Formula & System & Method & Remark & Result \\
\hline
amorphous indium-zinc oxide (1:3 In:Zn) & O atom (bonded to 2 In and 2 Zn; 2.75 Å from the defect) at an O vacancy (charge +2; the missing O was bonded to 2 In and 1 Zn; nearest metals In at 2.3 Å, Zn at 2.3 Å, In at 2.7 Å, Zn at 2.8 Å and Zn at 2.9 Å) & r2SCAN & such values missed their lab check; a learned potential made the glass & ¹⁷O QCC (C_Q) -1.89 MHz; quadrupolar asymmetry parameter η_Q 0.50 \\
amorphous InGaZnO4 of low density (4.75 g/cm³) & O atom (bonded to 1 Ga and 2 Zn at 1.84 to 2.00 Å), defect-free, quenched sample 8 & r2SCAN & such values missed their lab check; a learned potential made the glass & ¹⁷O QCC (C_Q) 4.78 MHz; quadrupolar asymmetry parameter η_Q 0.51 \\
Ga2O3 in the amorphous state & O atom (neighbours Ga at 1.76 Å (which has 4 O), Ga at 1.81 Å (4 O); 2.56 Å from the defect) at an O vacancy holding one H (charge -1; as H on metal; the missing O was bonded to 3 Ga; nearest metals Ga at 1.5 Å, Ga at 1.7 Å, Ga at 2.2 Å, Ga at 2.9 Å and Ga at 3.4 Å) & r2SCAN & such values missed their lab check; a learned potential made the glass; metals trap two of the electrons, and in HSE06 such forms are almost never as stable as charge +1; includes a lasting rearrangement of the glass & ¹⁷O QCC (C_Q) -5.42 MHz; quadrupolar asymmetry parameter η_Q 0.75 \\
amorphous 2:1:2 indium-gallium-zinc oxide & O atom (bonded to 1 In, 1 Ga and 1 Zn; 1.74 Å from the defect) at interstitial H (charge +1; as a hydroxyl; nearest metals Ga at 2.4 Å, In at 2.4 Å, In at 2.7 Å, Zn at 2.8 Å and Zn at 3.0 Å) & HSE06 on r2SCAN geometries & such values missed their lab check; a learned potential made the glass & ¹⁷O QCC (C_Q) -4.56 MHz \\
amorphous indium-gallium oxide (1:1 In:Ga) & O atom (bonded to 3 In; 2.45 Å from the defect) at an O vacancy (charge 0; the missing O was bonded to 3 In and 1 Ga; nearest metals Ga at 1.7 Å, In at 2.0 Å, In at 2.5 Å, In at 2.7 Å and In at 3.2 Å) & r2SCAN & such values missed their lab check; a learned potential made the glass; it may ionize in a larger cell & ¹⁷O QCC (C_Q) 4.80 MHz; quadrupolar asymmetry parameter η_Q 0.55 \\
amorphous 1:3:2 indium-gallium-zinc oxide & O atom (bonded to 1 In, 1 Ga and 2 Zn at 1.91 to 2.20 Å), pristine, quenched model 7 & r2SCAN & such values missed their lab check; a learned potential made the glass & ¹⁷O QCC (C_Q) -3.08 MHz; quadrupolar asymmetry parameter η_Q 0.80 \\
amorphous gallium-zinc oxide (1:5 Ga:Zn) & O atom (bonded to 2 Ga and 1 Zn; 2.53 Å from the defect) at an O vacancy holding two H (charge +2; as one H on metal and a hydroxyl; the missing O was bonded to 2 Ga and 1 Zn; nearest metals Ga at 1.4 Å, Zn at 1.9 Å, Ga at 2.3 Å, Zn at 3.6 Å and Zn at 3.6 Å) & HSE06 on r2SCAN geometries & such values missed their lab check; a learned potential made the glass; includes a lasting rearrangement of the glass & ¹⁷O QCC (C_Q) 5.80 MHz \\
amorphous indium-gallium oxide (2:1 In:Ga) & O atom (bonded to 2 In and 1 Ga; 1.62 Å from the defect) at interstitial H (charge -1; as a hydroxyl; nearest metals Ga at 2.4 Å, In at 2.7 Å, In at 2.8 Å, In at 2.8 Å and In at 3.2 Å) & LAK on r2SCAN geometries & such values missed their lab check; a learned potential made the glass; it may ionize in a larger cell; metals trap two of the electrons, and in HSE06 such forms are almost never as stable as charge +1 & ¹⁷O QCC (C_Q) 2.08 MHz \\
amorphous 1:3:6 indium-gallium-zinc oxide & O atom (bonded to 1 In, 1 Ga and 2 Zn; 3.79 Å from the defect) at interstitial H (charge -1; as H on metal; nearest metals Ga at 1.7 Å, Zn at 1.8 Å, Ga at 2.2 Å, Ga at 2.6 Å and In at 3.5 Å) & HSE06 on r2SCAN geometries & such values missed their lab check; a learned potential made the glass; usually not the lowest form at this charge & ¹⁷O QCC (C_Q) 1.74 MHz \\
In2O3 in the amorphous state & O atom (bonded to 4 In; 3.94 Å from the defect) at an O vacancy (charge 0; the missing O was bonded to 4 In; nearest metals In at 1.6 Å, In at 1.8 Å, In at 2.4 Å, In at 2.5 Å and In at 3.7 Å) & r2SCAN & such values missed their lab check; a learned potential made the glass; the sign means little, as η is near 1 & ¹⁷O QCC (C_Q) 1.53 MHz; quadrupolar asymmetry parameter η_Q 0.91 \\
amorphous In-Ga oxide (In:Ga = 1:2) & O atom (bonded to 2 In and 1 Ga; 2.78 Å from the defect) at an O vacancy (charge 0; the missing O was bonded to 4 In; nearest metals In at 1.9 Å, In at 2.1 Å, In at 2.2 Å, Ga at 3.3 Å and In at 3.6 Å) & HSE06 on r2SCAN geometries & such values missed their lab check; a learned potential made the glass & ¹⁷O QCC (C_Q) 5.85 MHz \\
amorphous gallium-zinc oxide (1:2 Ga:Zn) & O atom (bonded to 3 Ga at 1.84 to 2.00 Å), pristine, quenched model 1 & LAK on r2SCAN geometries & such values missed their lab check; a learned potential made the glass & ¹⁷O QCC (C_Q) 4.39 MHz \\
amorphous indium-zinc oxide (1:5 In:Zn) & O atom (bonded to 2 In and 2 Zn; 3.14 Å from the defect) at interstitial H (charge -1; as a hydroxyl; nearest metals Zn at 2.4 Å, Zn at 2.5 Å, In at 2.6 Å, Zn at 2.7 Å and In at 2.9 Å) & r2SCAN & such values missed their lab check; a learned potential made the glass; it may ionize in a larger cell; metals trap two of the electrons, and in HSE06 such forms are almost never as stable as charge +1 & ¹⁷O QCC (C_Q) -2.35 MHz; quadrupolar asymmetry parameter η_Q 0.67 \\
amorphous 5:1:3 indium-gallium-zinc oxide & O atom (bonded to 3 In and 1 Zn; 3.60 Å from the defect) at an O vacancy (charge 0; the missing O was bonded to 3 In and 1 Zn; nearest metals Zn at 1.6 Å, In at 2.0 Å, In at 2.2 Å, In at 2.4 Å and In at 3.6 Å) & LAK on r2SCAN geometries & such values missed their lab check; a learned potential made the glass; it may ionize in a larger cell & ¹⁷O QCC (C_Q) -2.52 MHz \\
amorphous In-Ga-Zn oxide (In:Ga:Zn = 3:1:1) & O atom (bonded to 2 In and 1 Ga at 1.84 to 2.15 Å) (the higher in coupling of 2 such), defect-free, quenched sample 2 & HSE06 on r2SCAN geometries & such values missed their lab check; a learned potential made the glass & ¹⁷O QCC (C_Q) 4.40 MHz \\
amorphous In-Ga oxide (In:Ga = 3:1) & O atom (bonded to 1 In and 2 Ga at 1.93 to 2.13 Å), defect-free, quenched sample 1 & r2SCAN & such values missed their lab check; a learned potential made the glass & ¹⁷O QCC (C_Q) 5.32 MHz; quadrupolar asymmetry parameter η_Q 0.61 \\
amorphous 2:1:1 indium-gallium-zinc oxide & O atom (bonded to 2 In and 2 Zn at 1.95 to 2.17 Å), pristine, quenched model 6 & r2SCAN & such values missed their lab check; a learned potential made the glass & ¹⁷O QCC (C_Q) -2.10 MHz; quadrupolar asymmetry parameter η_Q 0.55 \\
amorphous In-Ga oxide (In:Ga = 1:5) & O atom (bonded to 1 In and 3 Ga at 1.91 to 2.37 Å), defect-free, quenched sample 1 & r2SCAN with semicore states & such values missed their lab check; a learned potential made the glass & ¹⁷O QCC (C_Q) -1.57 MHz \\
amorphous 2:1:3 indium-gallium-zinc oxide & O atom (bonded to 3 In and 1 Zn; 2.81 Å from the defect) at an O vacancy (charge 0; the missing O was bonded to 2 In and 1 Zn; nearest metals Zn at 1.7 Å, In at 1.9 Å, In at 2.1 Å, In at 3.3 Å and Zn at 3.5 Å) & HSE06 on r2SCAN geometries & such values missed their lab check; a learned potential made the glass; it may ionize in a larger cell & ¹⁷O QCC (C_Q) -1.16 MHz \\
amorphous 4:2:3 indium-gallium-zinc oxide & O atom (bonded to 1 In, 2 Ga and 1 Zn; 2.79 Å from the defect) at an O vacancy holding one H (charge +1; as H on metal; the missing O was bonded to 1 In, 1 Ga and 2 Zn; nearest metals Zn at 1.8 Å, Zn at 2.1 Å, In at 2.5 Å, Ga at 2.9 Å and Zn at 3.4 Å) & LAK on r2SCAN geometries & such values missed their lab check; a learned potential made the glass & ¹⁷O QCC (C_Q) 2.12 MHz \\
amorphous 1:1:4 indium-gallium-zinc oxide & O atom (bonded to 1 In, 1 Ga and 1 Zn; 2.84 Å from the defect) at an O vacancy holding one H (charge +1; as H on metal; the missing O was bonded to 2 Ga and 1 Zn; nearest metals Zn at 1.9 Å, Ga at 1.9 Å, Ga at 1.9 Å, Ga at 3.2 Å and Ga at 3.4 Å) & LAK on r2SCAN geometries & such values missed their lab check; a learned potential made the glass & ¹⁷O QCC (C_Q) 4.99 MHz \\
amorphous In-Ga-Zn oxide (In:Ga:Zn = 3:1:2) & O atom (bonded to 4 In; 3.20 Å from the defect) at an O vacancy holding one H (charge +1; as H on metal; the missing O was bonded to 3 In and 1 Zn; nearest metals Zn at 1.7 Å, In at 2.2 Å, In at 2.5 Å, In at 2.6 Å and In at 3.4 Å) & r2SCAN & such values missed their lab check; a learned potential made the glass; includes a lasting rearrangement of the glass & ¹⁷O QCC (C_Q) 1.74 MHz; quadrupolar asymmetry parameter η_Q 0.89 \\
amorphous 2:2:1 indium-gallium-zinc oxide & O atom (bonded to 1 In, 1 Ga and 1 Zn at 1.82 to 2.16 Å), pristine, quenched model 1 & r2SCAN & such values missed their lab check; a learned potential made the glass & ¹⁷O QCC (C_Q) 4.36 MHz; quadrupolar asymmetry parameter η_Q 0.61 \\
amorphous 1:2:1 indium-gallium-zinc oxide & O atom (bonded to 3 Ga; 3.59 Å from the defect) at an O vacancy (charge 0; the missing O was bonded to 3 Ga; nearest metals Ga at 1.6 Å, Ga at 1.6 Å, Ga at 2.4 Å, Ga at 3.2 Å and Zn at 3.4 Å) & LAK on r2SCAN geometries & such values missed their lab check; a learned potential made the glass & ¹⁷O QCC (C_Q) 5.70 MHz \\